We ran DFT (r2SCAN) on GaAl3As4 (No. 156) and found that its calculated largest gap near EF is 1.570 eV and its calculated energy gap between occupied and unoccupied states is 1.570 eV. Experimentally, Ga0.25Al0.75As (alloy, F-43m) has a band gap of 2.0 eV (300 K, indirect, Schottky barrier photoresponse). When MgCd7O8 (No. 156) is calculated with hybrid DFT (HSE06), the calculated largest gap near EF is 1.460 eV and the calculated energy gap between occupied and unoccupied states is 1.460 eV.